First-principles data

According to HSE06, Si replacing Al paired with Si replacing Al (SiAl–SiAl) in rhombohedral perovskite LAO has a total spin moment for q = +2 of 0 Bohr magnetons.
At the r2SCAN with HSE06 band edges level, Li at an interstitial site (Li_i) in cubic hafnium(IV) nitride (I-43d) (atomic chemical potentials pinned by the products of host decomposition) shows a midgap formation energy of 5.02 eV.
At the r2SCAN level, the (001) surface of Sc2RuSi2 (C2/m) (ending in Sc over Si) shows a mean in-plane tensile surface stress of 1.4 N/m.
At the r2SCAN with HSE06 band edges level, N replacing O (NO) in Sr2AlNbO6 (strontium aluminum niobate) (Fm-3m) shows a zero-phonon transition energy for electron capture by the q = 0 defect of 2.93 eV, a relaxation energy for electron capture in charge state 0 of 1.17 eV, an average phonon energy for electron capture in charge state 0 of 64 meV, a Huang–Rhys factor S (lower bound, electron capture, q = 0) of 18.3, a classical electron capture barrier for charge state 0 of 0.65 eV and a peak emission energy E_em for electron capture at charge 0 (if radiative) of 1.75 eV.